Simulation summary

formula, system, theory, remark, Si–O_mol distance at the attacked Si [Å]
hydrogenated amorphous silicon carbide (SiC:H) with 42% H (modelled as Si40C44H60), "reaction Si-H + H2O → Si-OH + H2 of one molecule with one Si-H bond, at one 1.49 Å bond picked for a low product, with the attacked Si bonded to 1 H and 3 C, and the leaving H to 1 Si, in the product", r2SCAN+rVV10, the glass is a bond-switching model, 1.65